Calculations on the reaction Zr-O + H2 → Zr-H + H-O of one molecule with one Zr-O bond in non-crystalline Zr$_{2}$Al$_{2}$O$_{7}$ (one typical site: 2.17 Å bond, attacked Zr with 7 O neighbors, leaving O with 1 Al and 2 Zr neighbors, angles to the bond 97° and 107°) with PBE0-D3(BJ) on r²SCAN+rVV10 geometries (remark: barely checked against measurements; a learned potential made the glass; other bonds change too; probably about 0.2 eV too low, to judge by coupled cluster on molecules; the search is unsure in glasses with a metal; the attacked bond doesn't fully break) yield an energy of the transition state with respect to the separated reactants (free molecule and glass) of 2.16 eV and a ΔE‡ relative to the molecule's lowest minimum beside the bond of 1.72 eV.

Calculations on the reaction Si-O + H2S → Si-SH + H-O of one molecule with one Si-O bond in amorphous porous organosilicate (SiCOH) with a 2:3 molar ratio of methyl groups to silicon (Si$_{27}$C$_{18}$O$_{45}$H$_{54}$ structural model) (lowest located in a site search for this bond type) with r²SCAN on r²SCAN+rVV10 geometries (remark: barely checked against measurements; the glass is a bond-switching model; probably about 0.2 eV too low, to judge by coupled cluster on molecules) yield an energy of the transition state with respect to the separated reactants (free molecule and glass) of 1.68 eV.

With RPBE//r²SCAN+rVV10, we obtain for the etch step (*Ge)2(*GeI)GeI + I(g) → (*Ge)2GeI2 + *GeI• (I• breaking the Ge-Ge dimer bond) on (2×1)-reconstructed Ge(100) carrying one I on every dimer atom (simulation cell with a 1.28 nm² cross-section parallel to the surface) (remark: r2SCAN+rVV10 missed its lab check on barriers; a barrierless path may exist; its electronic state is in doubt; semilocal DFT tends to lower or remove radicals' barriers; without the halogen atom's spin-orbit coupling) an energy of the transition state relative to the isolated reactants of 0.30 eV.

With r²SCAN on r²SCAN+rVV10 geometries, we obtain for the reaction Si-N + HCl → Si-Cl + H-N of one molecule with one Si-N bond in SiN:H (Si-rich, amorphous, H content 13 at.%, model Si$_{52}$N$_{56}$H$_{16}$) (one 1.78 Å Si–N linkage selected for low TS energy, attack at the Si center bearing 3 N and 1 Si, leaving N bridging 3 Si at 103° and 113° to the linkage) (remark: barely checked against measurements; the glass is a bond-switching model; probably about 0.2 eV too low, to judge by coupled cluster on molecules; the attacked bond doesn't fully break) an energy of the transition state with respect to the separated reactants (free molecule and glass) of 0.05 eV and a ΔE‡ relative to the molecule's lowest minimum beside the bond of 0.14 eV.